DFT results

Formula; Space group; Theory; Remark; Result
SmVO4; I41/a; DFT-r2SCAN; 4f moments left out; magnetic moment 0.00 μ_B/atom
double perovskite IrO6Sr2Y; P21/c, No. 14; DFT-r2SCAN; -; magnetic moment 0.20 μ_B/atom
AlSr3Zn5; P-62m, No. 189; DFT-r2SCAN; -; volume per atom 25.4 Å3/atom
K2IrO2; I4/mmm; DFT-r2SCAN; -; "ρ 5.00 g/cm³; cohesive energy (E_coh) 3.86 eV/atom"